{"formula": "interstitial H near the interface of amorphous Al2O3 on amorphous SiO2", "case": "4.3 Å into the amorphous SiO2 from interface 2, bonded to 1 O at charge +1, bonded to 1 Si at charge -1", "xc": "TASK", "remark": "one site in one model; its depth differs with its charge; the same calculation in HSE06 missed its lab check", "defect level (+1/-1) above EV of a-Al2O3 [eV]": 3.30}